Simulation summary

formula & space group & case & method & defect formation energy [eV] \\
\hline
HfZr$_2$N$_3$ & P$\bar{6}$m2 & neutral N vacancy (V$_{N}$) (site 3 of 3), 48-atom supercell, elemental reference states & DFT (r2SCAN) & 3.7 \\